Relaxed structures from a DFT study of cyclo[C(CH3)(SiCl2)CHCHCHCH] adsorbed on Si-terminated HfSi(210) (axes b < c < a)

They can include metastable forms and reference structures, such as a clean host or a free molecule. Learned potentials proposed many of the starting structures, and made any amorphous part.

A slab (C6Cl2H7Hf24Si25), relaxed in rev-vdW-DF2 with the first 20 atoms held:
64
Lattice="11.48 0 0 -4.7718 9.3161 0 0 0 25" pbc="T T F"
Si 0.788 1.233 6
Si 4.815 4.577 6
Si -1.598 5.891 6
Si 2.429 9.235 6
Hf 9.566 1.217 6.156
Hf 3.223 2.393 6.156
Hf 7.18 5.875 6.156
Hf 0.837 7.051 6.156
Hf 6.514 2.595 6.669
Hf 0.172 3.771 6.669
Hf 4.129 7.253 6.669
Hf -2.214 8.428 6.669
Si 4.923 0.411 6.825
Si 8.95 3.754 6.825
Si 2.537 5.069 6.825
Si 6.564 8.412 6.825
Si 2.329 3.303 8.543
Si 7.395 4.618 8.543
Si -0.057 7.961 8.543
Si 5.009 9.276 8.543
Hf 2.309 9.278 8.748
Hf 0.739 1.11 8.754
Hf 4.694 4.606 8.763
Hf -1.649 5.781 8.759
Hf 9.18 2.488 9.234
Hf 1.645 5.997 9.224
Hf 6.805 7.135 9.227
Hf 4.034 1.347 9.254
Si 0.074 3.765 9.341
Si 6.464 2.52 9.418
Si 4.078 7.173 9.384
Si -2.314 8.44 9.398
Hf 2.253 3.366 11.178
Hf 7.385 4.555 11.188
Hf -0.146 8.015 11.18
Si 2.542 7.971 11.229
Hf 4.991 9.193 11.158
Si -0.136 2.099 11.311
Si 4.971 3.34 11.383
Si -2.513 6.758 11.35
Hf -0.791 4.763 11.604
Hf 1.564 0.107 11.782
Hf 6.79 1.208 11.821
Hf 4.348 5.938 11.777
Si 9.081 2.6 12.005
Si 1.57 5.885 12.026
Si 6.694 7.178 11.975
Si 3.999 1.224 12.062
Si 4.62 8.883 13.695
Cl 4.132 6.693 14.326
H 2.336 0.249 14.35
Cl 7.336 0.42 14.37
H 1.052 2.635 14.444
C 1.259 0.385 14.514
C 0.592 1.669 14.652
C -4.396 8.706 14.89
H 7.304 7.643 14.982
C -0.682 1.46 15.099
C 10.557 0.001 15.263
H 10.047 2.221 15.308
H 5.056 7.776 16.636
C 5.17 8.866 16.595
H 8.956 0.009 16.748
H 5.826 9.179 17.421

A slab (C6Cl2H7Hf24Si25), relaxed in rev-vdW-DF2 with the first 20 atoms held:
64
Lattice="11.48 0 0 -4.7718 9.3161 0 0 0 25" pbc="T T F"
Si 0.788 1.233 6
Si 4.815 4.577 6
Si -1.598 5.891 6
Si 2.429 9.235 6
Hf 9.566 1.217 6.156
Hf 3.223 2.393 6.156
Hf 7.18 5.875 6.156
Hf 0.837 7.051 6.156
Hf 6.514 2.595 6.669
Hf 0.172 3.771 6.669
Hf 4.129 7.253 6.669
Hf -2.214 8.428 6.669
Si 4.923 0.411 6.825
Si 8.95 3.754 6.825
Si 2.537 5.069 6.825
Si 6.564 8.412 6.825
Si 2.329 3.303 8.543
Si 7.395 4.618 8.543
Si -0.057 7.961 8.543
Si 5.009 9.276 8.543
Hf 2.302 9.273 8.745
Hf 0.734 1.12 8.774
Hf 4.697 4.605 8.752
Hf -1.638 5.771 8.757
Hf 4.031 1.354 9.219
Hf 1.645 5.999 9.224
Hf 6.794 7.147 9.231
Hf 9.188 2.484 9.262
Si 4.069 7.18 9.345
Si 6.466 2.513 9.402
Si 0.078 3.777 9.412
Si -2.312 8.437 9.379
Hf 2.269 3.337 11.185
Hf 7.386 4.522 11.185
Si -2.553 6.722 11.232
Hf -0.138 7.999 11.155
Hf 5.017 9.183 11.184
Si 4.981 3.328 11.349
Si 2.59 7.978 11.305
Si -0.12 2.084 11.386
Hf 4.369 5.894 11.601
Hf 1.621 0.062 11.782
Hf 6.74 1.21 11.777
Hf -0.793 4.804 11.82
Si 3.994 1.244 11.974
Si 1.674 5.857 12.004
Si 6.658 7.157 12.025
Si 9.067 2.534 12.063
Si -0.608 7.885 13.692
H 7.218 1.838 14.345
Cl -2.673 8.765 14.328
Cl -1.108 5.721 14.371
H 3.705 8.753 14.421
C 6.731 0.869 14.508
C 2.649 8.912 14.634
C 5.414 0.693 14.895
H 4.658 1.471 14.994
C 1.763 7.971 15.083
H 1.975 6.922 15.284
C 0.423 8.59 15.262
C -0.289 8.321 16.593
H -1.262 8.826 16.64
H -0.449 7.244 16.743
H 0.335 8.692 17.42

A slab (C6Cl2H7Hf24Si25), relaxed in rev-vdW-DF2 with the first 20 atoms held:
64
Lattice="11.48 0 0 -4.7718 9.3161 0 0 0 25" pbc="T T F"
Si 0.788 1.233 6
Si 4.815 4.577 6
Si -1.598 5.891 6
Si 2.429 9.235 6
Hf 9.566 1.217 6.156
Hf 3.223 2.393 6.156
Hf 7.18 5.875 6.156
Hf 0.837 7.051 6.156
Hf 6.514 2.595 6.669
Hf 0.172 3.771 6.669
Hf 4.129 7.253 6.669
Hf -2.214 8.428 6.669
Si 4.923 0.411 6.825
Si 8.95 3.754 6.825
Si 2.537 5.069 6.825
Si 6.564 8.412 6.825
Si 2.329 3.303 8.543
Si 7.395 4.618 8.543
Si -0.057 7.961 8.543
Si 5.009 9.276 8.543
Hf 4.692 4.608 8.742
Hf -1.636 5.762 8.749
Hf 0.737 1.112 8.758
Hf 2.304 9.261 8.755
Hf 4.034 1.338 9.226
Hf 9.181 2.486 9.242
Hf 6.788 7.148 9.236
Si 6.459 2.513 9.347
Hf 1.633 6.002 9.254
Si -2.306 8.421 9.334
Si 0.077 3.764 9.401
Si 4.074 7.165 9.397
Hf 2.261 3.3 11.201
Hf 7.393 4.519 11.173
Si -2.582 6.75 11.209
Hf -0.17 7.981 11.211
Hf 5.012 9.207 11.189
Si 4.984 3.285 11.271
Si 2.611 7.999 11.315
Si -0.144 2.09 11.365
Hf 1.609 0.102 11.615
Hf 6.756 1.233 11.618
Hf -0.793 4.805 11.766
Hf 4.461 5.861 11.761
Si 4.026 1.169 12.025
Si 1.763 5.819 11.975
Si 9.052 2.53 12.054
Si 6.709 7.237 12.07
C -0.307 6.694 13.492
H -0.662 7.744 13.584
Si 2.4 3.828 13.838
C 1.138 6.304 13.771
C -1.113 5.641 14.046
H -2.205 5.663 14.084
H 1.768 7.11 14.177
Cl 4.256 5.241 14.277
C -0.322 4.556 14.415
C 1.114 5.025 14.642
H -0.717 3.642 14.86
Cl 2.755 2.362 15.333
C 1.316 5.321 16.136
H 2.329 5.706 16.326
H 0.587 6.078 16.47
H 1.176 4.415 16.742

A slab (C6Cl2H7Hf24Si25), relaxed in rev-vdW-DF2 with the first 20 atoms held:
64
Lattice="11.48 0 0 -4.7718 9.3161 0 0 0 25" pbc="T T F"
Si 0.788 1.233 6
Si 4.815 4.577 6
Si -1.598 5.891 6
Si 2.429 9.235 6
Hf 9.566 1.217 6.156
Hf 3.223 2.393 6.156
Hf 7.18 5.875 6.156
Hf 0.837 7.051 6.156
Hf 6.514 2.595 6.669
Hf 0.172 3.771 6.669
Hf 4.129 7.253 6.669
Hf -2.214 8.428 6.669
Si 4.923 0.411 6.825
Si 8.95 3.754 6.825
Si 2.537 5.069 6.825
Si 6.564 8.412 6.825
Si 2.329 3.303 8.543
Si 7.395 4.618 8.543
Si -0.057 7.961 8.543
Si 5.009 9.276 8.543
Hf 2.309 9.278 8.748
Hf 0.739 1.11 8.754
Hf 4.694 4.606 8.763
Hf -1.649 5.781 8.759
Hf 9.18 2.488 9.234
Hf 1.645 5.997 9.224
Hf 6.805 7.135 9.226
Hf 4.034 1.347 9.254
Si 0.074 3.765 9.341
Si 6.464 2.52 9.418
Si 4.078 7.173 9.384
Si -2.314 8.44 9.398
Hf 2.253 3.366 11.178
Hf 7.385 4.554 11.188
Hf -0.146 8.015 11.18
Si 2.542 7.971 11.229
Hf 4.992 9.193 11.159
Si -0.135 2.099 11.311
Si 4.971 3.34 11.384
Si -2.513 6.757 11.35
Hf -0.791 4.762 11.604
Hf 1.564 0.105 11.78
Hf 6.79 1.208 11.821
Hf 4.347 5.937 11.777
Si 9.081 2.599 12.005
Si 1.57 5.885 12.026
Si 6.693 7.176 11.973
Si 3.998 1.223 12.064
Si 4.621 8.886 13.696
H 2.338 0.144 14.35
Cl 4.13 6.696 14.327
Cl 7.335 0.424 14.368
H 1.122 2.568 14.421
C 1.267 0.314 14.517
C 0.635 1.618 14.639
C -4.415 8.665 14.909
H 7.254 7.597 15.009
C -0.645 1.449 15.089
C 10.556 0 15.272
H 10.105 2.233 15.288
H 4.984 7.812 16.647
C 5.142 8.897 16.6
H 8.946 0.08 16.743
H 5.804 9.187 17.43
